Simulation summary

compound  system  functional  remark  d_min(Si–Ga), q = +1 [Å]  off-centre displacement of the Si atom at charge +1 [Å]
GaP  substitutional Si impurity at the P site  DD-RSH-CAM  this charge state isn't settled  2.35  0.05